Computed values

formula & space group & system & method & remark & result & experimental value \\
\hline
ordered AlSe0.625S0.375 & P3m1 & in the Ga8Se5S3 lattice & r2SCAN+D3(BJ) & - & hole conductivity effective mass (directional harmonic mean) 0.518 m_0 & - \\
Sb2S3 & C2/m & -1.5% [100] uniaxial strain & revPBE+D3(BJ) & doubtful: the k-points may have missed a band edge, or a crossing of bands & hole conductivity effective mass (directional harmonic mean) 0.405 m_0 & - \\
cubic SnSrO3 & Pm-3m & - & r²SCAN & doubtful & hole conductivity effective mass (directional harmonic mean) 1.023 m_0 & - \\
K5AgSe3 & P-62m & - & r2SCAN+rVV10 & doubtful & hole conductivity effective mass (directional harmonic mean) 4.143 m_0 & - \\
TiO2(B) & C2/m & +0.8% equibiaxial strain in (001) & GGA-PBEsol & doubtful & hole conductivity effective mass (directional harmonic mean) 3.828 m_0 & unstrained TiO2 (anatase, I41/amd): hole mass 0.8 m_e \\
NbTaO5 & Cm & -0.75% equibiaxial strain in (001) & GGA-PBE & - & hole conductivity effective mass (directional harmonic mean) 1.288 m_0; total energy per atom referenced to zero strain 1.117 meV per atom; avg. in-plane stress (+ = tension) -1.224 GPa & - \\
AuGaBr4 & C2/m & on the lattice of AuInBr4 & PBE+D3(BJ) & doubtful & hole conductivity effective mass (directional harmonic mean) 1.965 m_0 & - \\
Sc2Se2Te & R3m & - & MS2 & - & hole conductivity effective mass (directional harmonic mean) 0.470 m_0 & - \\
Sc2AlN3 & C2/m & - & LDA & - & hole conductivity effective mass (directional harmonic mean) 0.402 m_0 & - \\
AlGaInP3 & Cm & - & PBEsol+D3(BJ) & - & hole conductivity effective mass (directional harmonic mean) 0.260 m_0 & - \\
AlB5N6 & Amm2 & under 4.5 GPa pressure & LAK & doubtful & hole conductivity effective mass (directional harmonic mean) 1.141 m_0 & - \\
ZrHf2Se6 & - & nanosheet & GLLB-SC & - & hole conductivity effective mass (directional harmonic mean) 0.209 m_0 & - \\